Computed values

* CoAs2Te2O10 (P-1): r2SCAN+U mean electron mass 0.91 electron masses
* KBiCrCl6 (C2/c): r2SCAN+U+rVV10 mean electron mass 7.20 electron masses
* Li3Pm2DyS6 (C2/m): r2SCAN mean electron mass 0.48 electron masses
* CeGdS3 (Pnma): r2SCAN mean electron mass 0.58 electron masses